{"compound": "atomic P on the Al/Sc-terminated Al3Sc(111) surface", "system": "1.1 P atoms/nm², most stable site", "method": "rev-vdW-DF2", "lowest of three vibrational eigenfrequencies with only the P atom free to move [1/cm]": 199, "intermediate frequency among the three frozen-host vibrational modes of the phosphorus atom [1/cm]": 235, "largest of the three phosphorus vibration frequencies in the rigid-lattice approximation [1/cm]": 240}